Simulation summary

formula & space group & method & remark & average nearest-neighbor distance for gallium atoms [Å] \\
\hline
Ga$_{2}$STe$_{2}$ & No. 9 & r²SCAN & doubtful: two programs disagree under PBEsol & 2.228 \\